Computed values

Crystal & Symmetry & Case & Theory & Remark & ΔE_f [eV] \\
\hline
Pt3Zn3Al2 & Pm & neutral Pt-on-Al antisite (13-fold site), 32-atom cell, from the pure elements & PET-MAD-S 1.6 (machine-learned potential) & - & 0.5 \\
Ge7Si3 & Cm & neutral Ge vacancy (site 6 of 7), 30-atom cell, Si-rich & SCAN & doubtful: it includes the strain energy of another functional's geometry & 3.2 \\
hexagonal Sc7Mg & P-6m2 & neutral missing Sc atom (VSc) (site 2 of 3), 24-atom supercell, Sc-rich conditions & DFT-LDA & - & 1.6 \\
cubic barium zirconate & - & neutral missing Zr atom (VZr), 40-atom simulation cell, with respect to the elemental phases & DFT (PBEsol) & - & 16.2 \\
monoclinic Sn4Pb2S3Se3 & Pm & neutral Sn antisite on the Pb site (SnPb) (next to 4 S and 2 Se), 24-atom simulation cell, with respect to the elemental phases & DFT (PBEsol) & - & 0.2 \\
hexagonal ZrN (zirconium nitride) & P63/mmc & neutral missing Zr atom (VZr), 36-atom supercell, N-rich conditions & PET-OMat-S (machine-learned potential) & - & 0.5 \\
MoAl5 & P6322 & neutral Al vacancy (site 3 of 3), 36-atom cell, Al-rich & PW91 & doubtful: it includes the strain energy of another functional's geometry & 1.9 \\
Ga5AlP3As3 & Pm & neutral P vacancy (site 1 of 3), 24-atom cell, from the pure elements & BLYP & doubtful: it includes the strain energy of another functional's geometry & 2.4 \\
monoclinic AlIn2Sc2N5 & C2/m & neutral missing N atom (VN) (next to 2 In and 4 Sc), 30-atom simulation cell, with respect to the elemental phases & PET-OMat-S (machine-learned potential) & - & 2.2 \\
rhombohedral TiZr2HfN4 & R3m & neutral B interstitial defect (B_i), 32-atom simulation cell, with respect to the elemental phases & r2SCAN meta-GGA & - & 4.8 \\
tetragonal NiPtK4H4 & P4/mmm & neutral K interstitial (K_i), 30-atom simulation cell, with respect to the elemental phases & MACE-MPA-0 (machine-learned potential) & - & 1.3 \\
PtMoSe3Te & P3m1 & neutral Mo vacancy, 24-atom cell, from the pure elements & SevenNet-0 (machine-learned potential) & doubtful: it includes the strain energy of another functional's geometry & 2.4 \\